Calculated properties

| crystal | system | theory | remark | Eb,H (positive if bound) w.r.t. interstitial H 4.9 Å into GaN at EF = EV(GaN) [eV] | E_bind(H) w.r.t. H_i 4.9 Å into GaN, positive if bound, EF = E_midgap of GaN [eV] |
|---|---|---|---|---|---|
| Si on Ga's site with added H near the interface of Si3N4 on the polar faces of GaN | 3.3 Å into the GaN from interface 1, the Ga face, (0001), of GaN against Si3N4 | r²SCAN | one site in one model; the passivant doesn't stay bonded at the defect; not checked against measurements | -0.33 | -0.33 |